Computed values

[r2SCAN-L] monoclinic Pt4Ca5 [No. 12], +2.25% isotropic strain within the (001) plane (remark: doubtful: the k-mesh, or the interpolation on it, may be too coarse): electronic density of states near the Fermi level (within about 0.2 eV) = 0.283 states/eV per atom
[HSE06] rhombohedral Pb4N2HBr [No. 166]: electronic density of states near the Fermi level (within about 0.2 eV) = 0.098 states/eV per atom
[HSE06] CsCl-type YSb [Pm-3m]: electronic density of states near the Fermi level (within about 0.2 eV) = 0.461 states/eV per atom
[optB88-vdW] tetragonal Al5NbTi2 [No. 139], sheared by +6.75% between the [100] and [001] axes: electronic density of states near the Fermi level (within about 0.2 eV) = 0.626 states/eV per atom
[HSE06] tetragonal Lu4CGa2 [No. 139]: electronic density of states near the Fermi level (within about 0.2 eV) = 0.213 states/eV per atom, G_Hill = 26.74 GPa, Young's modulus (Voigt–Reuss–Hill average) = 71.42 GPa, elastic stiffness constant C11 = 172.9 GPa, elastic stiffness constant C12 = 5.81 GPa, elastic stiffness constant C13 = 45.81 GPa
[r2SCAN] CsCl-type InPd, (110)-plane biaxial strain: +3.6%, cell clamped out of plane: electronic density of states near the Fermi level (within about 0.2 eV) = 0.366 states/eV per atom, mean Fermi speed = 9.866 10⁵ m/s, ΔE vs. the undeformed cell = 36.00 meV/atom, average in-plane stress (σ_xx + σ_yy)/2 (tensile > 0) = 8.301 GPa
[r2SCAN+D3(BJ)] trigonal SnNbS2Se2 [No. 164]: electronic density of states near the Fermi level (within about 0.2 eV) = 0.357 states/eV per atom
[LDA] η-AuSn4 [Ccce]: electronic density of states near the Fermi level (within about 0.2 eV) = 0.430 states/eV per atom
[PBEsol] rhombohedral BiCo2MgO6 [No. 146], -2% isotropic strain within the (0001) plane: electronic density of states near the Fermi level (within about 0.2 eV) = 0.394 states/eV per atom, ΔE vs. the undeformed cell = 8.900 meV/atom, average in-plane stress (σ_xx + σ_yy)/2 (tensile > 0) = -7.035 GPa
[r2SCAN] Zr3Co2Cu3 [P-62m], -2.25% uniaxial strain along [0001], other dimensions held: electronic density of states near the Fermi level (within about 0.2 eV) = 0.797 states/eV per atom, ΔE vs. the undeformed cell = 4.773 meV/atom, uniaxial stress σ (positive in tension) = -4.628 GPa
[r2SCAN] rhombohedral Ge7Si2C [No. 160], under an applied pressure of 3 GPa: electronic density of states near the Fermi level (within about 0.2 eV) = 0.065 states/eV per atom
[vdW-DF2] tetragonal AgPdHf [No. 107], +0.5% axial strain in the [110] direction: electronic density of states near the Fermi level (within about 0.2 eV) = 0.461 states/eV per atom, mean Fermi speed = 4.773 10⁵ m/s, ΔE vs. the undeformed cell = 0.275 meV/atom, uniaxial stress σ (positive in tension) = 0.875 GPa